DFT results

Within transition-state theory on ωB97M(2)//PBE0-D3(BJ), the gas-phase reaction Te(OiPr)2 + H2O → Te(OH)(OiPr) + iPrOH (remark: not checked against measurements; the barrier from the reactants' complex may be much higher) is found to have a log10(k_obs/s⁻¹) under pseudo-first-order conditions, 100 Pa co-reactant, 200 °C of -5.2, a log10(k_obs/s⁻¹) under pseudo-first-order conditions, 100 Pa co-reactant, 300 °C of -3.9 and a log10(k_obs/s⁻¹) under pseudo-first-order conditions, 100 Pa co-reactant, 400 °C of -3.0.

the gas-phase reaction ZnCl2 + H2O → ZnCl(OH) + HCl was studied in transition-state theory on PBE0-D3(BJ)//ωB97M-V (remark: not checked against measurements; the saddle lies below the separated products; the barrier from the reactants' complex may be much higher), where its log10(k_obs/s⁻¹) under pseudo-first-order conditions, 100 Pa co-reactant, 200 °C equals -2.4, its log10(k_obs/s⁻¹) under pseudo-first-order conditions, 100 Pa co-reactant, 300 °C equals -0.7 and its log10(k_obs/s⁻¹) under pseudo-first-order conditions, 100 Pa co-reactant, 400 °C equals 0.0.

the gas-phase reaction SnCl2 + H2O → SnCl(OH) + HCl was studied in transition-state theory on CCSD(T)//ωB97M-V (remark: not checked against measurements; the saddle lies below the separated products; the barrier from the reactants' complex may be much higher), where its log10(k_obs/s⁻¹) under pseudo-first-order conditions, 100 Pa co-reactant, 200 °C equals -0.3, its log10(k_obs/s⁻¹) under pseudo-first-order conditions, 100 Pa co-reactant, 300 °C equals 0.2 and its log10(k_obs/s⁻¹) under pseudo-first-order conditions, 100 Pa co-reactant, 400 °C equals 0.6.

Within transition-state theory on CCSD(T)//PBE0-D3(BJ), the gas-phase reaction RuCp(dmpd) + NH3 → Ru(dmpd)(NH2) + CpH (dmpd: 2,4-dimethylpentadienyl) (remark: not checked against measurements; the saddle lies below the separated products; the barrier from the reactants' complex may be much higher) is found to have a log10(k_obs/s⁻¹) under pseudo-first-order conditions, 100 Pa co-reactant, 200 °C of -19.6, a log10(k_obs/s⁻¹) under pseudo-first-order conditions, 100 Pa co-reactant, 300 °C of -15.9 and a log10(k_obs/s⁻¹) under pseudo-first-order conditions, 100 Pa co-reactant, 400 °C of -13.2.

Within transition-state theory on CCSD(T)//PBE0-D3(BJ), the gas-phase reaction HfCl4 + NH3 → HfCl3(NH2) + HCl (remark: not checked against measurements; the saddle lies below the separated products; the barrier from the reactants' complex may be much higher) is found to have a log10(k_obs/s⁻¹) under pseudo-first-order conditions, 100 Pa co-reactant, 200 °C of -5.0, a log10(k_obs/s⁻¹) under pseudo-first-order conditions, 100 Pa co-reactant, 300 °C of -3.5 and a log10(k_obs/s⁻¹) under pseudo-first-order conditions, 100 Pa co-reactant, 400 °C of -2.4.

the gas-phase reaction SiMe3(NMe2) + H2O → SiMe3(OH) + HNMe2 was studied in transition-state theory on ωB97M(2)//PBE0-D3(BJ) (remark: not checked against measurements; the barrier from the reactants' complex may be much higher), where its log10(k_obs/s⁻¹) under pseudo-first-order conditions, 100 Pa co-reactant, 200 °C equals -7.4, its log10(k_obs/s⁻¹) under pseudo-first-order conditions, 100 Pa co-reactant, 300 °C equals -5.8 and its log10(k_obs/s⁻¹) under pseudo-first-order conditions, 100 Pa co-reactant, 400 °C equals -4.6.

the gas-phase reaction CoCp2 + NH3 → CoCp(NH2) + CpH was studied in transition-state theory on ωB97M-V//PBE0-D3(BJ) (remark: not checked against measurements; a ground state's spin is unsure; the products need a change of spin; the barrier from the reactants' complex may be much higher), where its log10(k_obs/s⁻¹) under pseudo-first-order conditions, 100 Pa co-reactant, 200 °C equals -13.2, its log10(k_obs/s⁻¹) under pseudo-first-order conditions, 100 Pa co-reactant, 300 °C equals -10.4 and its log10(k_obs/s⁻¹) under pseudo-first-order conditions, 100 Pa co-reactant, 400 °C equals -8.4.

Within transition-state theory on ωB97M-V//PBE0-D3(BJ), the gas-phase reaction Te(OEt)2 + NH3 → Te(NH2)(OEt) + EtOH (remark: not checked against measurements; the barrier from the reactants' complex may be much higher) is found to have a log10(k_obs/s⁻¹) under pseudo-first-order conditions, 100 Pa co-reactant, 200 °C of -6.3, a log10(k_obs/s⁻¹) under pseudo-first-order conditions, 100 Pa co-reactant, 300 °C of -4.7 and a log10(k_obs/s⁻¹) under pseudo-first-order conditions, 100 Pa co-reactant, 400 °C of -3.6.

the gas-phase reaction As(NEt2)3 + NH3 → As(NH2)(NEt2)2 + HNEt2 was studied in transition-state theory on ωB97M-V//PBE0-D3(BJ) (remark: not checked against measurements; the barrier from the reactants' complex may be much higher), where its log10(k_obs/s⁻¹) under pseudo-first-order conditions, 100 Pa co-reactant, 200 °C equals -13.6, its log10(k_obs/s⁻¹) under pseudo-first-order conditions, 100 Pa co-reactant, 300 °C equals -10.9 and its log10(k_obs/s⁻¹) under pseudo-first-order conditions, 100 Pa co-reactant, 400 °C equals -8.9.

Within transition-state theory on ωB97M(2)//PBE0-D3(BJ), the gas-phase reaction MoCpH(CO)3 + H2 → MoH2(CO)3 + CpH (remark: not checked against measurements; the saddle lies below the separated products; oxidative addition wasn't searched) is found to have a log10(k_obs/s⁻¹) under pseudo-first-order conditions, 100 Pa co-reactant, 200 °C of -28.6, a log10(k_obs/s⁻¹) under pseudo-first-order conditions, 100 Pa co-reactant, 300 °C of -21.9 and a log10(k_obs/s⁻¹) under pseudo-first-order conditions, 100 Pa co-reactant, 400 °C of -17.3.

Within transition-state theory on CCSD(T)//PBE0-D3(BJ), the gas-phase reaction SiH2I2 + NH3 → SiHI2(NH2) + H2 (remark: not checked against measurements; the barrier from the reactants' complex may be much higher) is found to have a log10(k_obs/s⁻¹) under pseudo-first-order conditions, 100 Pa co-reactant, 200 °C of -14.3, a log10(k_obs/s⁻¹) under pseudo-first-order conditions, 100 Pa co-reactant, 300 °C of -11.2 and a log10(k_obs/s⁻¹) under pseudo-first-order conditions, 100 Pa co-reactant, 400 °C of -9.1.

the gas-phase reaction ZrH4 + NH3 → ZrH3(NH2) + H2 was studied in transition-state theory on PBE0-D3(BJ) (remark: not checked against measurements; the reactants first form a complex; the barrier from the reactants' complex may be much higher; at the collision or kT/h limit), where its log10(k_obs/s⁻¹) under pseudo-first-order conditions, 100 Pa co-reactant, 200 °C equals 7.0 and its log10(k_obs/s⁻¹) under pseudo-first-order conditions, 100 Pa co-reactant, 300 °C equals 7.0.

Within transition-state theory on ωB97M(2)//PBE0-D3(BJ), the gas-phase reaction Zn(OtBu)2 + H2S → Zn(OtBu)(SH) + tBuOH (remark: not checked against measurements; the reactants first form a complex; the barrier from the reactants' complex may be much higher) is found to have a log10(k_obs/s⁻¹) under pseudo-first-order conditions, 100 Pa co-reactant, 200 °C of 3.1, a log10(k_obs/s⁻¹) under pseudo-first-order conditions, 100 Pa co-reactant, 300 °C of 2.9 and a log10(k_obs/s⁻¹) under pseudo-first-order conditions, 100 Pa co-reactant, 400 °C of 2.8.

the gas-phase reaction Ru(acac)2(CO)2 + NH3 → Ru(NH2)(acac)(CO)2 + Hacac (acac: acetylacetonato) was studied in transition-state theory on r2SCAN-D4//PBE0-D3(BJ) (remark: not checked against measurements; the saddle lies below the separated products; a lower saddle may have been missed; the barrier from the reactants' complex may be much higher), where its log10(k_obs/s⁻¹) under pseudo-first-order conditions, 100 Pa co-reactant, 200 °C equals -8.1, its log10(k_obs/s⁻¹) under pseudo-first-order conditions, 100 Pa co-reactant, 300 °C equals -6.2 and its log10(k_obs/s⁻¹) under pseudo-first-order conditions, 100 Pa co-reactant, 400 °C equals -4.9.

Within transition-state theory on ωB97M-V//PBE0-D3(BJ), the gas-phase reaction GeI4 + H2S → GeI3(SH) + HI (remark: not checked against measurements; the barrier from the reactants' complex may be much higher) is found to have a log10(k_obs/s⁻¹) under pseudo-first-order conditions, 100 Pa co-reactant, 200 °C of -12.3, a log10(k_obs/s⁻¹) under pseudo-first-order conditions, 100 Pa co-reactant, 300 °C of -9.6 and a log10(k_obs/s⁻¹) under pseudo-first-order conditions, 100 Pa co-reactant, 400 °C of -7.7.

Within transition-state theory on r2SCAN-D4//PBE0-D3(BJ), the gas-phase reaction In(NEtMe)3 + H2O → In(NEtMe)2(OH) + HNEtMe (remark: not checked against measurements; the saddle lies below the separated products; the reactants first form a complex; the barrier from the reactants' complex may be much higher; at the collision or kT/h limit) is found to have a log10(k_obs/s⁻¹) under pseudo-first-order conditions, 100 Pa co-reactant, 200 °C of 7.0 and a log10(k_obs/s⁻¹) under pseudo-first-order conditions, 100 Pa co-reactant, 300 °C of 6.9.

Within transition-state theory on PBE0-D3(BJ), the gas-phase reaction SiH(NMe2)3 + NH3 → Si(NH2)(NMe2)3 + H2 (remark: not checked against measurements; the barrier from the reactants' complex may be much higher) is found to have a log10(k_obs/s⁻¹) under pseudo-first-order conditions, 100 Pa co-reactant, 200 °C of -15.4, a log10(k_obs/s⁻¹) under pseudo-first-order conditions, 100 Pa co-reactant, 300 °C of -12.3 and a log10(k_obs/s⁻¹) under pseudo-first-order conditions, 100 Pa co-reactant, 400 °C of -10.1.

the gas-phase reaction Te(SiMe3)2 + NH3 → Te(SiMe3)(NH2) + SiHMe3 was studied in transition-state theory on ωB97M(2)//PBE0-D3(BJ) (remark: not checked against measurements; the barrier from the reactants' complex may be much higher), where its log10(k_obs/s⁻¹) under pseudo-first-order conditions, 100 Pa co-reactant, 200 °C equals -32.3, its log10(k_obs/s⁻¹) under pseudo-first-order conditions, 100 Pa co-reactant, 300 °C equals -26.1 and its log10(k_obs/s⁻¹) under pseudo-first-order conditions, 100 Pa co-reactant, 400 °C equals -21.7.

Within transition-state theory on ωB97M(2)//PBE0-D3(BJ), the gas-phase reaction SiH2(NHtBu)2 + H2O → SiH2(NHtBu)(OH) + tBuNH2 (remark: not checked against measurements; the barrier from the reactants' complex may be much higher) is found to have a log10(k_obs/s⁻¹) under pseudo-first-order conditions, 100 Pa co-reactant, 200 °C of -6.6, a log10(k_obs/s⁻¹) under pseudo-first-order conditions, 100 Pa co-reactant, 300 °C of -5.1 and a log10(k_obs/s⁻¹) under pseudo-first-order conditions, 100 Pa co-reactant, 400 °C of -4.0.

Within transition-state theory on PBE0-D3(BJ), the gas-phase reaction La(iPr-amd)3 + H2O → La(OH)(iPr-amd)2 + HiPr-amd (iPr-amd: N,N'-diisopropylacetamidinato) (remark: not checked against measurements; the saddle lies below the separated products; the reactants first form a complex; the barrier from the reactants' complex may be much higher) is found to have a log10(k_obs/s⁻¹) under pseudo-first-order conditions, 100 Pa co-reactant, 300 °C of 6.9 and a log10(k_obs/s⁻¹) under pseudo-first-order conditions, 100 Pa co-reactant, 400 °C of 6.1.

the gas-phase reaction Ga(NMe2)3 + HF → GaF(NMe2)2 + HNMe2 was studied in transition-state theory on r2SCAN-D4//PBE0-D3(BJ) (remark: not checked against measurements; the reactants first form a complex; the barrier from the reactants' complex may be much higher; at the collision or kT/h limit), where its log10(k_obs/s⁻¹) under pseudo-first-order conditions, 100 Pa co-reactant, 300 °C equals 6.9 and its log10(k_obs/s⁻¹) under pseudo-first-order conditions, 100 Pa co-reactant, 400 °C equals 6.9.

Within transition-state theory on ωB97M-V//PBE0-D3(BJ), the gas-phase reaction WCl5 + H2 → WHCl4 + HCl (remark: not checked against measurements; spin-orbit coupling is treated only roughly) is found to have a log10(k_obs/s⁻¹) under pseudo-first-order conditions, 100 Pa co-reactant, 200 °C of -8.1, a log10(k_obs/s⁻¹) under pseudo-first-order conditions, 100 Pa co-reactant, 300 °C of -6.0 and a log10(k_obs/s⁻¹) under pseudo-first-order conditions, 100 Pa co-reactant, 400 °C of -4.5.

the gas-phase reaction HfI4 + H2O → HfI3(OH) + HI was studied in transition-state theory on ωB97M-V//PBE0-D3(BJ) (remark: not checked against measurements; the barrier from the reactants' complex may be much higher), where its log10(k_obs/s⁻¹) under pseudo-first-order conditions, 100 Pa co-reactant, 200 °C equals 1.4, its log10(k_obs/s⁻¹) under pseudo-first-order conditions, 100 Pa co-reactant, 300 °C equals 1.8 and its log10(k_obs/s⁻¹) under pseudo-first-order conditions, 100 Pa co-reactant, 400 °C equals 2.0.

the gas-phase reaction Sn(iPr-amd)2 + H2O → Sn(OH)(iPr-amd) + HiPr-amd (iPr-amd: N,N'-diisopropylacetamidinato) was studied in transition-state theory on ωB97M(2)//ωB97M-V (remark: not checked against measurements; the saddle lies below the separated products; the reactants first form a complex; the barrier from the reactants' complex may be much higher), where its log10(k_obs/s⁻¹) under pseudo-first-order conditions, 100 Pa co-reactant, 200 °C equals 1.6, its log10(k_obs/s⁻¹) under pseudo-first-order conditions, 100 Pa co-reactant, 300 °C equals 1.6 and its log10(k_obs/s⁻¹) under pseudo-first-order conditions, 100 Pa co-reactant, 400 °C equals 1.7.

the gas-phase reaction SnMe4 + H2S → SnMe3(SH) + CH4 was studied in transition-state theory on CCSD(T)//PBE0-D3(BJ) (remark: not checked against measurements; the barrier from the reactants' complex may be much higher), where its log10(k_obs/s⁻¹) under pseudo-first-order conditions, 100 Pa co-reactant, 200 °C equals -14.2, its log10(k_obs/s⁻¹) under pseudo-first-order conditions, 100 Pa co-reactant, 300 °C equals -11.1 and its log10(k_obs/s⁻¹) under pseudo-first-order conditions, 100 Pa co-reactant, 400 °C equals -8.9.

Within transition-state theory on ωB97M(2)//PBE0-D3(BJ), the gas-phase reaction SiHMe3 + NH3 → SiHMe2(NH2) + CH4 (remark: not checked against measurements; the barrier from the reactants' complex may be much higher) is found to have a log10(k_obs/s⁻¹) under pseudo-first-order conditions, 100 Pa co-reactant, 200 °C of -20.9, a log10(k_obs/s⁻¹) under pseudo-first-order conditions, 100 Pa co-reactant, 300 °C of -16.8 and a log10(k_obs/s⁻¹) under pseudo-first-order conditions, 100 Pa co-reactant, 400 °C of -13.9.

Within transition-state theory on ωB97M(2)//PBE0-D3(BJ), the gas-phase reaction GaI3 + H2S → GaI2(SH) + HI (remark: not checked against measurements; the barrier from the reactants' complex may be much higher) is found to have a log10(k_obs/s⁻¹) under pseudo-first-order conditions, 100 Pa co-reactant, 200 °C of -2.1, a log10(k_obs/s⁻¹) under pseudo-first-order conditions, 100 Pa co-reactant, 300 °C of -1.2 and a log10(k_obs/s⁻¹) under pseudo-first-order conditions, 100 Pa co-reactant, 400 °C of -0.6.

the gas-phase reaction Sn(tBu)(NMe2)3 + NH3 → Sn(tBu)(NH2)(NMe2)2 + HNMe2 was studied in transition-state theory on ωB97M(2)//PBE0-D3(BJ) (remark: not checked against measurements; the barrier from the reactants' complex may be much higher), where its log10(k_obs/s⁻¹) under pseudo-first-order conditions, 100 Pa co-reactant, 200 °C equals -3.6, its log10(k_obs/s⁻¹) under pseudo-first-order conditions, 100 Pa co-reactant, 300 °C equals -2.6 and its log10(k_obs/s⁻¹) under pseudo-first-order conditions, 100 Pa co-reactant, 400 °C equals -1.9.

the gas-phase reaction SiH2Br2 + NH3 → SiH2Br(NH2) + HBr was studied in transition-state theory on ωB97M(2)//PBE0-D3(BJ) (remark: not checked against measurements; the barrier from the reactants' complex may be much higher), where its log10(k_obs/s⁻¹) under pseudo-first-order conditions, 100 Pa co-reactant, 200 °C equals -0.7, its log10(k_obs/s⁻¹) under pseudo-first-order conditions, 100 Pa co-reactant, 300 °C equals -0.2 and its log10(k_obs/s⁻¹) under pseudo-first-order conditions, 100 Pa co-reactant, 400 °C equals 0.2.

the gas-phase reaction InEt2(hmds) + H2O → InEt(hmds)(OH) + C2H6 (hmds: bis(trimethylsilyl)amido) was studied in transition-state theory on PBE0-D3(BJ) (remark: not checked against measurements; the barrier from the reactants' complex may be much higher), where its log10(k_obs/s⁻¹) under pseudo-first-order conditions, 100 Pa co-reactant, 200 °C equals -3.6, its log10(k_obs/s⁻¹) under pseudo-first-order conditions, 100 Pa co-reactant, 300 °C equals -2.6 and its log10(k_obs/s⁻¹) under pseudo-first-order conditions, 100 Pa co-reactant, 400 °C equals -1.9.

Within transition-state theory on ωB97M(2)//PBE0-D3(BJ), the gas-phase reaction Zr(MeCp)2Me(OMe) + H2O → Zr(MeCp)2Me(OH) + MeOH (remark: not checked against measurements; the saddle lies below the separated products; the barrier from the reactants' complex may be much higher) is found to have a log10(k_obs/s⁻¹) under pseudo-first-order conditions, 100 Pa co-reactant, 200 °C of -0.4, a log10(k_obs/s⁻¹) under pseudo-first-order conditions, 100 Pa co-reactant, 300 °C of 0.0 and a log10(k_obs/s⁻¹) under pseudo-first-order conditions, 100 Pa co-reactant, 400 °C of 0.2.

Within transition-state theory on ωB97M-V//PBE0-D3(BJ), the gas-phase reaction WBr5 + SiH4 → WHBr4 + SiH3Br (remark: not checked against measurements; spin-orbit coupling is treated only roughly) is found to have a log10(k_obs/s⁻¹) under pseudo-first-order conditions, 100 Pa co-reactant, 200 °C of -3.5, a log10(k_obs/s⁻¹) under pseudo-first-order conditions, 100 Pa co-reactant, 300 °C of -2.4 and a log10(k_obs/s⁻¹) under pseudo-first-order conditions, 100 Pa co-reactant, 400 °C of -1.7.